Compound & Case & Theory & Remark & Isotropic ¹⁷⁷Hf hyperfine coupling a [MHz] & Axial ¹⁷⁷Hf hyperfine coupling b (A∥ = a + 2b) [MHz] \\
\hline
monoclinic hafnium dioxide & C replacing O neighboring Ti replacing Hf (CO–TiHf), charge +1, spin 1/2, on the O site with 3 Hf at a mean 2.08 Å, about C1 symmetry, nucleus: Hf with 7 O at 2.02 to 2.34 Å, 3.12 Å from the atom with the most spin & hybrid DFT (HSE06) & hardly checked against measurements for such a metal; this charge is never the stable one; the isotropic part lacks core polarization & 17.7 & 2.12 \\